Calculated properties

- additional F atom in a-Al60Ti40, one simulated sample, most stable site, local environment of Ti at 2.00, 2.03, 2.06 and 2.08 Å, neglecting zero-point motion: RPBE on rescaled r2SCAN geometries (remark: not checked against measurements; a learned potential made the glass) E_sol (most stable site, per atom, vs. F2 gas) -3.10 eV
- additional O atom in a-VN, begun with parallel moments, in one cell, at the most stable site, with nearby atoms V 1.96, V 1.98, V 2.01, V 2.10 Å away, without zero-point energy: PBEsol (remark: not checked against measurements; a most stable site has a host atom moved to another place, and a lower one may have been missed; a learned potential made the glass) incorporation energy per atom at the most stable site (triplet O2 gas reference) -3.34 eV